Calculated properties

MS0 predicts that In₂CrTeO₈(010) in Cmmm, #65 (film 6.9 angstroms in thickness) (remark: doubtful: it includes the strain energy of another functional's geometry) has a specific surface energy of 0.50 J m⁻². MACE-MPA-0 (machine-learned potential) gives Zr₅RuCo₄(110) in P4/mmm, #123 (film 9.0 angstroms in thickness) a specific surface energy of 1.55 J m⁻². DFT (LDA) gives CaAuInGa(110) in Cmc2₁, #36 (film 12.5 angstroms in thickness) (remark: doubtful: it includes the strain energy of another functional's geometry) a specific surface energy of 1.21 J m⁻². DFT (r2SCAN) gives TiNbMoZn(110) in P4mm, #99 (film 6.9 angstroms in thickness) a specific surface energy of 2.23 J m⁻². r2SCAN+D4 predicts that InGa₃N₃As(010) in Cm, #8 (film 7.0 angstroms in thickness) has a specific surface energy of 0.68 J m⁻². DFT (LDA) predicts that the (010) surface of Sc3Cu in Immm (7.1 Å film) (remark: doubtful: it includes the strain energy of another functional's geometry) has a specific surface energy of 1.30 J m⁻². PET-OMat-S (machine-learned potential) gives the (010) surface of VWMo2Si8 in Cmm2 (11.7 Å film) a specific surface energy of 2.17 J m⁻². PET-OMAD-S (machine-learned potential) predicts that PtPdAgB(11-20) in R3m, #160 (film 7.7 angstroms in thickness) has a specific surface energy of 1.54 J m⁻². DFT (LDA) predicts that RbZnP(11-20) in P-6m2, #187 (film 6.1 angstroms in thickness) (remark: doubtful: it includes the strain energy of another functional's geometry) has a specific surface energy of 0.57 J m⁻². DFT-PBEsol predicts that the (110) surface of TiNbMnRu in F-43m (8.6 Å film) has a specific surface energy of 2.87 J m⁻². DFT (LDA) gives MgSc₃Ni₂(101) in P4/mmm, #123 (film 9.1 angstroms in thickness) (remark: doubtful: it includes the strain energy of another functional's geometry) a specific surface energy of 1.70 J m⁻². HISS gives Fe₈Al₂Si(100) in C2/m, #12 (film 15.0 angstroms in thickness) (remark: doubtful: it includes the strain energy of another functional's geometry) a specific surface energy of 1.30 J m⁻². DFT (LDA) predicts that Rb₂CuAuCl₆(100) in I4/mmm, #139 (film 14.0 angstroms in thickness) (remark: doubtful: it includes the strain energy of another functional's geometry) has a specific surface energy of 0.26 J m⁻². optB88-vdW predicts that Mg₄IrRh₃(10-10) in R-3m, #166 (film 6.3 angstroms in thickness) (remark: doubtful: it includes the strain energy of another functional's geometry) has a specific surface energy of 1.91 J m⁻². SCAN gives Li₄SrAs₂(11-20) in R-3m, #166 (film 8.7 angstroms in thickness) (remark: doubtful: it includes the strain energy of another functional's geometry) a specific surface energy of 0.82 J m⁻². DFT-PBEsol gives ScInZnSe₃(010) in P2₁/m, #11 (film 5.8 angstroms in thickness) a specific surface energy of 0.53 J m⁻². DFT (r2SCAN) predicts that BaSrSi(100) in Pnma, #62 (film 8.4 angstroms in thickness) has a specific surface energy of 0.54 J m⁻². PET-MAD-S 1.6 (machine-learned potential) gives Ba₂SrS₃(010) in Immm, #71 (film 9.3 angstroms in thickness) a specific surface energy of 0.39 J m⁻². vdW-DF-C09 predicts that the (100) surface of CaAu2Zn5 in Immm (9.5 Å film) (remark: doubtful: it includes the strain energy of another functional's geometry) has a specific surface energy of 1.42 J m⁻². DFT-PBEsol gives ScRhCoSi₂(100) in I-4m2, #119 (film 7.7 angstroms in thickness) a specific surface energy of 2.32 J m⁻². DFT (r2SCAN) predicts that Zr₂FeSi₂(100) in P4/mbm, #127 (film 9.2 angstroms in thickness) has a specific surface energy of 2.19 J m⁻². r2SCAN+rVV10 predicts that SrSn₂Ge₂(10-11) in P-3m1, #164 (film 10.6 angstroms in thickness) (remark: doubtful: it includes the strain energy of another functional's geometry) has a specific surface energy of 0.59 J m⁻². DFT-PBEsol gives HfTi₂C₂N(11-20) in P3m1, #156 (film 4.7 angstroms in thickness) a specific surface energy of 3.74 J m⁻². HSE12s gives AuZn₅(010) in P2₁/m, #11 (film 16.0 angstroms in thickness) (remark: doubtful: it includes the strain energy of another functional's geometry) a specific surface energy of 0.92 J m⁻². hybrid DFT (HSE06) gives the (100) surface of K2CdSnS4 in I-4 (18.1 Å film) a specific surface energy of 0.23 J m⁻². SevenNet-0 (machine-learned potential) gives inverse Heusler Fe₂NiGa(110) (film 4.0 angstroms in thickness) a specific surface energy of 1.70 J m⁻². hybrid DFT (HSE06) predicts that Fe₂Rh₆B(111) in Fm-3m, #225 (film 17.9 angstroms in thickness) (remark: doubtful: it includes the strain energy of another functional's geometry) has a specific surface energy of 2.08 J m⁻². rMS-RPBEl gives YCu₄As₂(100) in P4₂/mnm, #136 (film 3.7 angstroms in thickness) (remark: doubtful: it includes the strain energy of another functional's geometry) a specific surface energy of 1.10 J m⁻². DFT (r2SCAN) gives CdHg₄S₂Se₃(100) in Imm2, #44 (film 8.5 angstroms in thickness) a specific surface energy of 0.23 J m⁻². DFT (r2SCAN) gives SnSi₈C(010) in Cm, #8 (film 3.7 angstroms in thickness) a specific surface energy of 1.01 J m⁻². MACE-MPA-0 (machine-learned potential) gives La₃IrPt(100) in C2/m, #12 (film 14.2 angstroms in thickness) a specific surface energy of 0.58 J m⁻². PET-OMat-S (machine-learned potential) gives Zr₄CoPd(101) in P4/mcc, #124 (film 6.2 angstroms in thickness) a specific surface energy of 1.56 J m⁻².